First-principles data

At the HSE06 ΔSCF on r2SCAN+rVV10 geometries level, a Hf atom (in HfI3; bonded to 3 I, and to 3 O of the surface) of the adsorbed product of the step O-H* + HfI4 → O-HfI3* + HI on hydroxylated m-HfO₂(-111) slab with 2.3 singly coordinated and 2.3 bridge-bonded OH groups per nm² of surface (0.76 nm⁻² coverage) (remark: its lab check passed, but had no case like this; the product may have lower forms; less sure for a transition metal in a compound) shows a Hf 4f7/2 binding energy shift relative to the substrate peak of 0.38 eV.